Formula & Symmetry & Method & Result \\
\hline
BaSrAgZn & No. 160 & r²SCAN+D3(BJ)-ATM & volume 37.1 Å³/atom \\
BaMgPd2Zn & I-4m2 & hybrid DFT (HSE06) & density of states within about 0.2 eV of the Fermi level 0.251 states/eV per atom \\
ScCd3AlO6 & No. 160 & evGW0@PBEsol & calculated band gap 1.90 eV \\
HfAs & No. 160 & HSEsol & calculated band gap 0.00 eV \\